DFT results

When VW (space group P21/m) is calculated with DFT (r2SCAN), the shortest interatomic distance involving W is 2.593 Å.